## Zr3FeN(110) [Cmcm], 9.3 Å thick film
r²SCAN+rVV10 results
surface energy: 2.33 J m⁻²

## Sc3NiC4(100) [Immm], 8.5 Å thick film
r²SCAN results
electron work function: 3.90 eV

## KTl2TaSe4 [I-42m]
PBE0-1/3 results
calculated width of the largest electronic gap close to E_F: 4.055 eV
calculated energy gap between occupied and unoccupied states: 4.055 eV

## CaHOF(010) [Pmn2_1], 11.1 Å thick film
HISS results
remark: doubtful: it includes the strain energy of another functional's geometry
surface energy: 0.48 J m⁻²

## LaPtPdAl2(100) [P4/nmm], 6.5 Å thick film
HSE results
remark: doubtful: it includes the strain energy of another functional's geometry
surface energy: 1.29 J m⁻²

## MnVSb2O8 [Cmmm]
GGA-PBEsol results
remark: without LO-TO splitting
ω_max(Γ): 606 cm⁻¹

## Sb2SSeTe [Cm], freestanding sheet, thickness of 2 layers
DFT-LDA results
remark: doubtful
ionization potential: 5.60 eV

## MgZnSe2 [Pmc2_1]
HSE results
cell volume per atom: 24.8 Å^3/atom